Calculated properties

Q: What does AM05 give for Re2Co2Pd2GaAl (space group P-4m2)?
A: The computed band gap is 0.0 eV.

Q: What does BEEF-vdW give for MgSc3C (space group Cmmm)?
A: The computed band gap is 0.0 eV.

Q: What does PBEsol give for SrNi2Pb2 (space group I4/mmm)?
A: The computed band gap is 0.0 eV.

Q: What does HSE06 give for Sb4MnSe8 (space group R-3m) (ε_biax = +1.6% in the (0001) plane)?
A: The computed band gap is 0.0 eV.

Q: What does PBEsol give for Zr2WTi2C5 (space group R-3m) (R-3m-ordered, unlike-pair fraction 25%)?
A: The computed band gap is 0.0 eV.

Task: estimate the DD-RSH-CAM result for BaSr2CaZr2Ti2O12 (space group R3m).
Answer: computed band gap 5.2 eV

Task: estimate the r2SCAN result for VPt3 (space group Pm-3m) (ε_biax = +2% in the (001) plane).
Answer: computed band gap 0.0 eV

Task: estimate the HSEsol result for vanadium(IV) carbide (space group P63/mmc) (initial structure: NiAs type).
Answer: computed band gap 0.0 eV
When VC (NaCl type, Fm-3m) is measured, the band gap is 0 eV (a metal, no gap).

Task: estimate the r²SCAN+rVV10 result for WSe2 (space group P-6m2) (at 2 GPa).
Answer: computed band gap 1.1 eV
Experiment gives WSe2 (phase not stated) at ambient pressure a band gap of 1.2 eV (layer-type structure).

Task: estimate the PBEsol result for Co3NiCu2 (space group P4mm).
Answer: computed band gap 0.0 eV

Q: What does PBEsol give for Be2ZnCd2SSe4 (space group P1) (Cm-ordered, unlike-pair fraction 42%)?
A: The computed band gap is 1.5 eV.

Task: estimate the HSE06 result for CaAu2Si2 (space group I4/mmm).
Answer: computed band gap 0.0 eV